First-principles data

MgSc₂WTe₆ (C2/m); r²SCAN+rVV10; density: 6.15 g/cm³; energy above competing phases: 148 meV/atom; cohesive energy: 4.18 eV/atom